Q: What does r2SCAN meta-GGA give for Sb on Mo's site in amorphous MoN (mean over sites) (remark: not checked against measurements; a learned potential made the glass; some hops differ from the host atom's; only 1 site gave a value; sites were chosen for an easy hop of the host's atom)?
A: The binding energy to a neighbouring Mo vacancy (positive if they attract) is 1.28 eV and the activation energy of the vacancy hop relative to Mo's own (barrier difference less binding) is -2.07 eV.

Task: estimate the r2SCAN meta-GGA result for Li at an Mo site in a-MoN (site average) (remark: not checked against measurements; a learned potential made the glass; only 1 site gave a value; sites were chosen for an easy hop of the host's atom).
Answer: binding energy to a neighbouring Mo vacancy (positive if they attract) 0.04 eV